a-SiO₂ (4.1 OH/nm²), gain peak (mostly the O-H stretch of OH bonded to Hf) in the infrared difference spectrum (after less before, reacting groups only, field normal to the surface, 20 cm-1 line width) of the step O-H* + O-Hf(OH)3* → (O)2Hf(OH)2* + H2O (earlier: HfCl4 binds at O-H and loses Cl as HCl, then H2O replaces the grafted group's Cl with OH, releasing HCl (three times)), cell area 1.5 nm²
functional: r²SCAN+rVV10
remark: not checked against measurements; one small patch, and a learned potential made the glass; the product may have lower forms
IR intensity gain per cell, expressed as a single line of equal peak height: 170 km/mol